Computed values

compound & space group & system & theory & remark & result \\
\hline
SnPtGe (110) surface & F-43m & 8.8 Å thick layer & r²SCAN+SOC & - & near-Fermi-level density of states (DOS, window half-width ≈ 0.2 eV) 0.331 states/eV per atom \\
RuCuZn2 & R-3m & - & DFT-r2SCAN & doubtful & near-Fermi-level density of states (DOS, window half-width ≈ 0.2 eV) 0.468 states/eV per atom \\
Au6CuAl2 & Fmmm & - & DFT-HSE06 & - & near-Fermi-level density of states (DOS, window half-width ≈ 0.2 eV) 0.238 states/eV per atom \\
Ag7In6 (10-11) surface & R-3m & 4.8 Å thick layer & DFT-PBEsol & - & near-Fermi-level density of states (DOS, window half-width ≈ 0.2 eV) 0.491 states/eV per atom \\
Pd5Ni7 & - & film with its surfaces parallel to the (100) planes, ~12 Å thick ({10-12} of the parent hexagonal lattice) & DFT-PBEsol & - & near-Fermi-level density of states (DOS, window half-width ≈ 0.2 eV) 1.709 states/eV per atom; spin polarization around the Fermi energy -78.42 %; largest local magnetic moment (spin contribution) 0.847 Bohr magnetons \\
Ir2AuZn3 (110) surface & P4/mmm & 6.5 Å thick layer & WC & - & near-Fermi-level density of states (DOS, window half-width ≈ 0.2 eV) 0.635 states/eV per atom \\
CoTe2 & C2/m & - & DFT-HSE06 & - & near-Fermi-level density of states (DOS, window half-width ≈ 0.2 eV) 0.239 states/eV per atom \\
Au4Cu4Ge (001) surface & I4/mmm & 7.5 Å thick layer & DFT-r2SCAN & doubtful & near-Fermi-level density of states (DOS, window half-width ≈ 0.2 eV) 0.305 states/eV per atom \\